1. α-Sn: PBEsol (remark: doubtful) DOS near EF (about ±0.2 eV) 0.092 states/eV per atom